Simulation summary

| formula | space group | system | theory | remark | result |
|---|---|---|---|---|---|
| Cu$_3$SbSe$_4$ | Pmn2$_1$ | Bi substitutional on Se (site 1 of 3), 1 in 16 | AM05 | - | density of states within about 0.4 eV of the Fermi energy 0.443 states/eV per atom |
| ScGe | C2/c | Al substituting for Ge, 1 in 14 | HSE06 hybrid DFT | - | density of states within about 0.4 eV of the Fermi energy 0.392 states/eV per atom |
| InPt$_4$Eu | F$\bar{4}$3m | K substitutional on Eu, 1 in 4 | DFT (PBEsol) | - | density of states within about 0.4 eV of the Fermi energy 1.256 states/eV per atom; near-E$_F$ spin polarization 68.22 %; cell spin magnetic moment 19.69 μB; maximum local spin moment 6.586 μB |
| BiAu$_2$In | Pm | - | HISS | - | density of states within about 0.4 eV of the Fermi energy 0.323 states/eV per atom |
| CuNi$_4$Ta | F$\bar{4}$3m | neutral Cu vacancy defect, 24-atom cell | DFT (PBEsol) | - | density of states within about 0.4 eV of the Fermi energy 0.730 states/eV per atom |
| LaZnRhGe2 | I-4m2 | neutral Rh vacancy, 25-atom cell | HSE06 hybrid DFT | - | density of states within about 0.4 eV of the Fermi energy 0.306 states/eV per atom |
| Ni$_4$PtFe$_3$ | R$\bar{3}$m | neutral Pt on the Fe site, 32-atom cell | HSE06 hybrid DFT | - | density of states within about 0.4 eV of the Fermi energy 0.261 states/eV per atom; near-E$_F$ spin polarization -32.24 %; maximum local spin moment 3.354 μB |
| Ga$_2$ZnAu$_2$ | P6$_3$/mmc | - | r2SCAN+SOC | - | density of states within about 0.4 eV of the Fermi energy 0.339 states/eV per atom |
| La2PdCu3Al4 | C222 | Li substituting for Cu (4-fold site), 1 in 9 | r2SCAN meta-GGA | - | density of states within about 0.4 eV of the Fermi energy 0.619 states/eV per atom |
| Zr4Ni7Ge6 | Im-3m | - | r2SCAN+SOC | - | density of states within about 0.4 eV of the Fermi energy 0.756 states/eV per atom |
| Sn$_3$Au$_5$In$_6$Ag | P1 | neutral Au on the In site (site 5 of 6), 30-atom cell | r2SCAN meta-GGA | - | density of states within about 0.4 eV of the Fermi energy 0.336 states/eV per atom |
| AlYC | Cmcm | - | DFT (PBEsol) | - | density of states within about 0.4 eV of the Fermi energy 0.152 states/eV per atom |
| La6RhZn2 | P-62m | - | AM05 | - | density of states within about 0.4 eV of the Fermi energy 1.312 states/eV per atom |
| InCu$_3$Sr$_2$Ge$_4$ | P$\bar{4}$m2 | - | BEEF-vdW | - | density of states within about 0.4 eV of the Fermi energy 0.327 states/eV per atom |
| Nb$_2$Ta$_3$ | I4/mmm | Sc substitutional on Ta (next to 4 Nb and 4 Ta), 1 in 15 | r2SCAN+D3(BJ)-ATM | - | density of states within about 0.4 eV of the Fermi energy 1.309 states/eV per atom |
| AgAu$_3$ | Pmm2 | neutral Au on the Ag site, 32-atom cell | SCAN+rVV10 | - | density of states within about 0.4 eV of the Fermi energy 0.267 states/eV per atom |
| AlIrO$_4$ | P2$_1$/c | - | mBEEF | - | density of states within about 0.4 eV of the Fermi energy 0.333 states/eV per atom |
| In$_3$Ca$_9$N$_2$ | P$\bar{3}$m1 | neutral N vacancy defect, 28-atom cell | v2-sregTM | - | density of states within about 0.4 eV of the Fermi energy 0.813 states/eV per atom |
| Y$_4$C$_2$Te | P2$_1$/m | P substitutional on Te, 1 in 4 | v2-sregTM | - | density of states within about 0.4 eV of the Fermi energy 0.498 states/eV per atom |
| In$_8$N$_3$As$_5$ | I$\bar{4}$m2 | Te substitutional on As (site 2 of 2), 1 in 10 | r2SCAN+SOC | - | density of states within about 0.4 eV of the Fermi energy 0.096 states/eV per atom |
| AlCo$_3$Y$_2$Ge$_4$ | P$\bar{4}$m2 | - | DFT-LDA | - | density of states within about 0.4 eV of the Fermi energy 0.686 states/eV per atom; maximum local spin moment 0.000 μB |
| NiMg$_{11}$Sr | C2/m | neutral Mg vacancy defect (next to 12 Mg, 1 Ni and 1 Sr), 52-atom cell | r2SCAN meta-GGA | - | density of states within about 0.4 eV of the Fermi energy 0.514 states/eV per atom |
| fluorite-type NiSi$_2$ | - | Bi substitutional on Ni, 1 in 16 | r2SCAN meta-GGA | - | density of states within about 0.4 eV of the Fermi energy 0.321 states/eV per atom |
| PtLi$_3$NaO$_4$ | Cm | - | r2SCAN+rVV10 | doubtful: a missing or small moment may come from starting with too little spin, or none | density of states within about 0.4 eV of the Fermi energy 0.676 states/eV per atom |
| SrSi6 | Cmcm | - | r2SCAN+rVV10 | - | density of states within about 0.4 eV of the Fermi energy 0.270 states/eV per atom |
| Cu$_3$Zr | C2/m | - | r2SCAN meta-GGA | - | density of states within about 0.4 eV of the Fermi energy 0.828 states/eV per atom |
| CoAg | P-3m1 | Fe substituting for Co (3-fold site), 6.25% Fe | OFR2 | - | density of states within about 0.4 eV of the Fermi energy 0.754 states/eV per atom; maximum local spin moment 2.817 μB |
| Ti$_3$Hf$_2$N$_4$ | P$\bar{3}$m1 | Zr substitutional on Ti (3-fold site), 1 in 12 | DFT (PBEsol) | - | density of states within about 0.4 eV of the Fermi energy 0.494 states/eV per atom |
| TiS | P6$_3$/mmc | C substitutional on S, 1 in 18 | DFT-LDA | - | density of states within about 0.4 eV of the Fermi energy 0.665 states/eV per atom |
| CuNiIrS4 | Imma | Co substituting for Ni, 1 in 4 | PBEsol+SOC | - | density of states within about 0.4 eV of the Fermi energy 0.516 states/eV per atom |
| Hf$_6$GeAs$_2$ | P31m | Nb substitutional on Hf (12-fold site), 1 in 18 | mBEEF | - | density of states within about 0.4 eV of the Fermi energy 0.539 states/eV per atom |
| ZrTi3Fe4 | P4/mmm | - | HSE06 hybrid DFT | doubtful | density of states within about 0.4 eV of the Fermi energy 0.159 states/eV per atom |